A neutral vacancy on the Cs sublattice (VCs) (7-fold site) in Cs2AsTe3 in P21/c (24-atom cell, from the pure elements) was studied in r2SCAN, where its formation energy E_f equals 3.11 eV.